DFT results

Q³ α-cristobalite SiO2(101) surface (4.9 SiOH nm⁻²), band of the wag of CH2 bonded to C and O (the higher in wavenumber of 2 such; one mode per cell) at the reacting site after the step O-HfCl3* + glycol → O-HfCl2(OCH2CH2OH)* + HCl (earlier: HfCl4 binds at O-H and loses Cl as HCl), 1.6 nm² cell
functional: r2SCAN+rVV10
remark: not checked against measurements; the product may have lower forms
infrared intensity (per cell, field normal to the surface): 1.0 km/mol